Computed values

* wurtzite zinc(II) oxide (P6_3mc), substitutional beryllium impurity at the zinc site (Be_Zn), with 1 × 10²⁰ cm⁻³ of charge-neutral defects: HSE06 (partly with r2SCAN force constants) + T-matrix and Boltzmann transport (remark: the same calculation in r2SCAN missed its lab check; the longest shear waves are probably too slow) mean phonon-defect scattering rate at 0.5 THz (mass perturbation only) 0.0078 ns⁻¹, mean phonon-defect scattering rate at 1 THz (mass perturbation only) 0.11 ns⁻¹